We ran r2SCAN on the Al2 N3 Ti5 (10-11) surface in R-3m and found that its specific surface energy is 2.05 J m-2. When ordered Sr0.5Ca0.5P in P-62m is calculated with ensemble Monte Carlo (on r2SCAN's valleys corrected by HSE06) (remark: still rising where the simulation ends), the peak electron drift velocity is 0.458 10⁷ cm/s. When Ir1 Si1 U1 in Pnma is calculated with Meep, on r2SCAN, the dense-line contrast of the mask is 95.6 % and the mask-induced best-focus difference between two pitches is 6.6 nm. When Ca1 F7 Rb1 Zr1 in Cmcm is calculated with HSE06, the calculated Eg (direct) is 8.45 eV.